Computed values

trigonal Hf$_{3}$STe$_{5}$ (space group P3m1), As dopant on a Te site (AsTe) (site 5 of 5), 1 in 20 by HSE06+D3(BJ) -> density of electronic states g(E) within roughly 0.4 eV on either side of the Fermi level 0.142 states/eV per atom
hexagonal zirconium ruthenium phosphide (ZrRu$_{6}$P$_{4}$) (space group P$\bar{6}$m2) by HSE12 -> density of electronic states g(E) within roughly 0.4 eV on either side of the Fermi level 0.240 states/eV per atom
tetragonal intermetallic NiPtCu$_{6}$ (space group P4/mmm) by DFT-r2SCAN -> density of electronic states g(E) within roughly 0.4 eV on either side of the Fermi level 0.577 states/eV per atom, mixing energy relative to PtCu$_{3}$ and NiCu$_{3}$ in the Pm$\bar{3}$m structure 8.312 meV per atom
UTcC2 (space group Pnma), N substituting for C (next to 2 Tc and 4 U), 12.5% N by DFT (LDA) -> density of electronic states g(E) within roughly 0.4 eV on either side of the Fermi level 1.172 states/eV per atom